Calculated properties

At the rev-vdW-DF2 level, the band of the Si-H stretch of SiH bonded to three Ru (one mode per cell) at the reacting site before the step Cl* + SiH3* → SiH3Cl (earlier: SiH3Cl dissociates at its bond to Cl) on bare Ru(0001) (1.0 nm² cell) (remark: such values missed their lab check in r2SCAN+rVV10) shows a harmonic wavenumber of 2134 cm⁻¹.

At the PBEsol ΔSCF on HSE06 geometries level, a Si atom (bonded to 4 O at 1.58 to 1.80 Å; 2.7 Å from the defect's centre; 3.3 Å into the amorphous SiO2 from the interface) at an O vacancy (charge +2; 5.2 Å into the amorphous SiO2 from the interface) in a stack of Si₃N₄ capped with SiO₂ (remark: atoms' shifts narrowly missed their lab check; one small model of the interface; the frozen core made Si's shifts 12% too large in test molecules; includes this model's interface dipole; not converged with the cell's size) shows an E_B − ⟨E_B⟩ for Si 2p (average taken inside the amorphous Si₃N₄ without the defect) of 3.05 eV and a silicon 2p chemical shift excluding final-state screening, referred to the average photoemission line inside the amorphous Si₃N₄ film without the defect of 2.31 eV.

According to r²SCAN, a Si vacancy near the interface of Al2O3 on Si(001) (0.4 Å into the Si from interface 2, the lower (001) face of Si against Al2O3, at a site bonded to 2 O + 2 Si) (remark: one site in one model; includes a wider rearrangement of the stack; not converged with the cell's size; the same calculation in HSE06 missed its lab check) has a defect effective U parameter centered on charge state -1 of 0.40 eV.

At the PBE0-D3(BJ)/SMD//B3LYP-D4 level, the GeF₃-NH₂ + HF₂⁻ reaction in water (Ge–N cleavage, cluster model of an oxidized Ge nitride surface) (3 added explicit waters, c(etchant) = 1 mol/L, along the associative path) (remark: this method missed its lab check; no saddle was found, so a constrained structure stands in for it) shows a G(TS1) − G(separated reactants) for Ge–O formation at 25 °C of 30.5 kJ mol⁻¹.

According to LAK on r²SCAN geometries, GaAlAs₂ (P-4m2) containing 1.4×10²¹ Be atoms/cm³ in place of 12.5% of the Ga atoms (chemically ordered alloy, periodic neutral impurities, r2SCAN lattice of the undoped host, spin-orbit coupling neglected) (remark: the same calculation in HSE06 missed its lab check) has an optical mass for E ∥ c in the rigid-band model of the undoped crystal at matched hole density of 0.527 m₀ and an optical mass m*_opt normal to c (undoped host, rigid bands, same hole concentration) of 0.525 m₀.

According to harmonic transition-state theory on optB88-vdW//rev-vdW-DF2, the reaction CHC(O)O* + O* → CC(O)O* + OH* on Rh(100) (remark: the same calculation in rev-vdW-DF2 missed its lab check on barriers) has a common logarithm of the rate constant of the forward reaction in s⁻¹ per site, at 200 °C and unit coverages of 4.4, a common logarithm of the rate constant of the forward reaction in s⁻¹ per site, at 300 °C and unit coverages of 5.8, a common logarithm of the rate constant of the forward reaction in s⁻¹ per site, at 400 °C and unit coverages of 6.8 and a log10 of the reverse rate coefficient in s⁻¹ per surface site at 300 °C, for unit coverages of the reacting species of 6.3.

According to r²SCAN+rVV10, orthorhombic (oIII, Pca2_1) HfO₂ with 3.12% of its oxygen sites left vacant without charge compensation ((111) film, biaxial strain of +2%, Hf₃₂O₆₂ cell, homogeneous reversal via Pbcm in which oxygen passes through the cation planes) has an average anion displacement relative to the cations of 0.744 Å and an average effective charge carried by an anion during switching of -2.05 e.

According to LAK on r²SCAN geometries, an O atom (bonded to 1 In and 3 Zn; 3.96 Å from the defect) at interstitial H (charge +1; as a hydroxyl; nearest metals Zn at 2.4 Å, Zn at 2.4 Å, Zn at 2.5 Å, Zn at 2.6 Å and In at 2.6 Å) in amorphous In-Zn-O with In:Zn = 1:2 (remark: such values missed their lab check; a learned potential made the glass) has a ¹⁷O quadrupolar coupling constant C_Q of -1.73 MHz.

At the r²SCAN level, a C–F defect pair (CO–FO) in α-Al₂O₃ (ground-state configuration in each charge state) (remark: the pair may not be bound; not checked against measurements) shows a ΔV_rel (q = +2, E_F = E_V) of 8.3 Å³ and a relaxation volume in charge state +2 with the Fermi level at the conduction band minimum of 24.2 Å³.

According to HSE06 ΔSCF on r²SCAN+rVV10 geometries, a C atom (in a molecule with no bond to the surface; bonded to 3 H and C; one of 3 alike) of intact adsorbed AsEt3 on hydroxylated α-cristobalite SiO₂(101) (single silanols, 4.9 OH/nm²) (adsorption density 0.61 nm⁻²) (remark: not checked against measurements) has a core-level C 1s binding-energy shift (relative to C bonded to 3 H and C in gaseous AsEt3) of -0.33 eV.

According to LAK on r²SCAN geometries, a Zn atom (bonded to 4 O; 3.68 Å from the defect) at interstitial H (charge -1; as a hydroxyl; nearest metals Zn at 2.5 Å, Zn at 2.7 Å, In at 2.8 Å, In at 2.8 Å and In at 2.9 Å) in amorphous In-Zn-O with In:Zn = 5:1 (remark: such values missed their lab check; a learned potential made the glass; it may ionize in a larger cell; metals trap two of the electrons, and in HSE06 such forms are almost never as stable as charge +1) has a C_Q (e²qQ/h) of ⁶⁷Zn of 21.4 MHz.

At the HSE06 level, an Ag dopant on a Mo site (AgMo) in 2H-MoSe₂ shows a highest stable defect charge state of 1 e.